{"formula": "oxidative attack of aqueous peroxyacetic acid on the Ge–Si bond of the Ge(OSiH₃)(SiH₃)₂-SiH₃ cluster used to model SiGe below its native oxide", "case": "reactants plus 3 explicit H2O, etchant conc. 1 M, multistep oxidative route", "xc": "PBE0-D3(BJ)/SMD//B3LYP-D4", "remark": "this method missed its lab check; the change with temperature is unreliable; ωB97M-V's barriers for Ge and SiGe are far above those from measured etch rates", "log10 of the Eyring rate per bond in s⁻¹ (80 °C, 1 mol/L of etchant)": -0.5}
{"formula": "β-N₄Si₃", "case": "N vacancy (VN), most stable geometry for each charge state", "xc": "DFT-HSE06", "remark": "the supercell may bias an open shell's anisotropy; a charge isn't stable at this strain; not checked against measurements", "transition level above the valence band top at -2% biaxial strain in the (001) plane (+1/0) [eV]": 2.902}
{"formula": "clean W(110)", "case": "N atom (in C4H12N2Sn; bonded to 2 C and Sn) of reacted Sn(NMe2)4 (split into C4H12N2Sn (on W) and 2 × C2H6N (on W)), surface concentration Γ = 0.88 nm⁻²", "xc": "r²SCAN ΔSCF on r²SCAN+rVV10 geometries", "remark": "not checked against measurements; other products may be lower; the hole is probably overscreened in this small cell; a charge-transfer final state, so the main line may lie higher", "core-level N 1s binding-energy shift (relative to N bonded to 2 C and Sn in gaseous Sn(NMe2)4, after adding the adsorbate-free surface's work function) [eV]": -0.56, "final-state (screening) part of the N 1s shift (relative to N bonded to 2 C and Sn in gaseous Sn(NMe2)4, after adding the adsorbate-free surface's work function) [eV]": -2.12}
{"formula": "lone Ru adatom on an Ga-doped Ru(0001) surface (1/4 of top-layer sites substituted)", "xc": "r²SCAN+rVV10", "remark": "not checked against measurements; functionals disagree on its spin; the slab's magnetism may be an artefact; the added element's arrangement is assumed", "hopping diffusion barrier in the easiest direction [eV]": 0.537}
{"formula": "(101)-oriented α-cristobalite SiO₂ with a single-silanol surface concentration of 4.9 × 10¹⁴ cm⁻²", "case": "Cl atom (bonded to Al; accepting 2 H bonds from O) of intact adsorbed AlMe2Cl, surface concentration Γ = 0.61 nm⁻²", "xc": "HSE06 ΔSCF on r²SCAN+rVV10 geometries", "remark": "not checked against measurements", "core-level Cl 2p3/2 binding-energy shift (relative to Cl bonded to Al in gaseous AlMe2Cl) [eV]": -0.73}
{"formula": "gas-phase dissociative ionization e⁻ + IrMeF3 → IrF3⁺ + CH3 + 2 e⁻", "xc": "r²SCAN-D4//ωB97X-D3(BJ)", "remark": "not checked against measurements; includes a large, rough spin-orbit shift; a ground state's spin is unsure", "thermochemical threshold energy at 0 K [eV]": 12.94}
{"formula": "gas-phase abstraction Ru(C6H6)(chd) + H → Ru(cyclo[CH2CHCHCHCHCH])(C6H6) + H2", "case": "chd: 1,3-cyclohexadiene", "xc": "ωB97X-D3(BJ)", "Hirshfeld charge on the Ru in the first product [e]": 0.29, "H-H distance (new bond in the second product) [Å]": 0.76, "H-H Mayer bond order (new bond in the second product)": 1.00}
{"formula": "wurtzite BeO", "case": "Be vacancy paired with H at an interstitial site (V_{Be}–Hᵢ), most stable geometry for each charge state", "xc": "DD-r²SCAN", "remark": "not checked against measurements", "lowest principal value of the elastic dipole (positive if it expands the crystal) (charge +1, Fermi level at the valence band top) [eV]": 2.1, "middle principal value of the elastic dipole (positive if it expands the crystal) (charge +1, Fermi level at the valence band top) [eV]": 3.9, "highest principal value of the elastic dipole (positive if it expands the crystal) (charge +1, Fermi level at the valence band top) [eV]": 10.6}
{"formula": "CO adsorbed on hydroxylated anatase TiO2(001), with 4.7 terminal OH per nm²", "case": "coverage 0.78 per nm², intact", "xc": "RPA+rSE@PBEsol//r²SCAN+rVV10", "remark": "not checked against measurements; the real surface's reconstruction is left out", "adsorption energy (negative if bound) [eV]": -0.26}
{"formula": "Be-alloyed rock-salt MgO containing 2 Be in place of Mg per 16 formula units", "case": "one quasi-random cell, (001) film clamped to the lattice of NbN, space group P1, pseudocubic axes a ≤ b", "xc": "DFT (LDA)", "remark": "the same calculation in r2SCAN+rVV10 missed its lab check; r2SCAN+rVV10 missed a lab check of how strain shifts anatase's soft mode", "soft-mode frequency along a [cm-1]": 174, "soft-mode frequency along b [cm-1]": 149, "soft-mode frequency along c [cm-1]": 511, "soft-mode share of the ionic permittivity along a": 0.15, "soft-mode share of the ionic permittivity along b": 0.13, "soft-mode share of the ionic permittivity along c": 0.11}
{"formula": "V-doped polar orthorhombic (Pca2_1) ZrO₂ with V on 12.5% of the cation sites and compensating vacancies on 3.12% of the cation sites", "case": "at zero stress, single quasirandom Zr₂₇V₄O₆₄ supercell without domain walls, tensor axes: 1 long axis, 3 along P (P = 0 in fluorite)", "xc": "DFT-PBEsol", "remark": "not checked against measurements", "elastic constant C11 [GPa]": 254, "elastic constant C22 [GPa]": 311, "elastic constant C33 [GPa]": 314, "elastic constant C23 [GPa]": 117, "elastic constant C13 [GPa]": 83, "elastic constant C12 [GPa]": 110}
{"formula": "polar orthorhombic HfO₂", "sg": "Pca2₁", "case": "N at an interstitial site (Nᵢ)", "xc": "G0W0@r²SCAN + r²SCAN relaxation energies", "remark": "a lower state may be missing; the host's gap may be too narrow; not converged with the cell's size; not checked against measurements", "transition level above valence band (+1/0) [eV]": 2.48, "transition level above valence band (0/-1) [eV]": 2.74}
{"formula": "N dangling bond (backed by three Ga) near the interface of Al₂SiO₅ on GaN(0001)", "case": "d = 1.3 Å into GaN, interface 2: N-polar GaN(0001̄)/Al₂SiO₅", "xc": "TASK", "remark": "one site in one model; the same calculation in HSE06 failed its lab check on Si and SiC", "transition level above valence band of GaN (0/-1) [eV]": 0.78}
{"formula": "wurtzite CdSe", "sg": "P63mc", "case": "interstitial Ti", "xc": "r²SCAN+rVV10 with HSE06 band edges", "remark": "a lower state may be missing; an unsure finite-size correction", "zero phonon line (electron capture at charge +3) [eV]": 1.27, "relaxation energy (electron capture at charge +3) [eV]": 0.42, "mean phonon energy (electron capture at charge +3) [meV]": 20, "lower bound on the Huang Rhys factor (electron capture at charge +3)": 20.5, "classical barrier to nonradiative capture (electron capture at charge +3) [eV]": 0.43, "emission width at 300 K (electron capture at charge +3) [eV]": 0.36}
{"formula": "amorphous InGaZnO_x (In/Ga/Zn molar ratio 10/1/1)", "case": "In atom (bonded to 5 O; 3.39 Å from the defect) at interstitial H (charge +1; as a hydroxyl; nearest metals In at 2.5 Å, In at 2.7 Å, Ga at 2.7 Å, In at 2.8 Å and In at 2.9 Å)", "xc": "LAK on r²SCAN geometries", "remark": "such values missed their lab check, which had only other elements; a learned potential made the glass; includes a lasting rearrangement of the glass", "quadrupole coupling C_Q of ¹¹⁵In [MHz]": 185}
{"formula": "orthorhombic LaTe₃", "sg": "Cmcm", "case": "r²SCAN geometry, a < c < b setting", "xc": "HSE06 + Boltzmann transport with a constant mean free path", "remark": "not checked against measurements; without dispersion, so weakly bound layers or chains may lie too far apart", "transverse orbital magnetoresistance Δρ/ρ (averaged over three axes, with field times mean free path at 100 T nm) [%]": 2.4, "transverse orbital magnetoresistance Δρ/ρ (averaged over three axes, with field times mean free path at 1000 T nm) [%]": 97, "longitudinal orbital magnetoresistance Δρ/ρ (averaged over three axes, with field times mean free path at 100 T nm) [%]": 0.49, "longitudinal orbital magnetoresistance Δρ/ρ (averaged over three axes, with field times mean free path at 1000 T nm) [%]": 14}